DFT results

Calculations on the beryllium–gallium complex (Be_Si–Ga_Si) in 4H-SiC (4H polytype, charge 0, spin 1/2, on the hexagonal site of Si and the hexagonal site of Si, about C1 symmetry, nucleus: C with 3 Si at 1.85 to 1.87 Å and 1 Be at 1.89 Å, with the most spin) with DD-PBE0 on HSE06 geometries (remark: not fully relaxed; probably depends on the cell's size) yield an isotropic ¹³C hyperfine coupling constant of 12.7 MHz, a ¹³C anisotropic hyperfine parameter b (A∥ = a + 2b) of 14.1 MHz and a net spin within the atom's Voronoi cell of 0.137 electrons.